First-principles data

Task: estimate the r2SCAN + spin-orbit coupling result for RhPb in P6/mmm (remark: not checked against measurements; the lattice has imaginary phonons at 295 K in one or more functionals).
Answer: product of bulk resistivity and electron mean free path for current along a, with constant mean free path 56.0 ×10⁻¹⁶ Ω m², ρ₀λ product along c (constant mean free path approximation) 6.49 ×10⁻¹⁶ Ω m² and directionally averaged resistivity–mean free path product, constant-λ approximation 15.8 ×10⁻¹⁶ Ω m²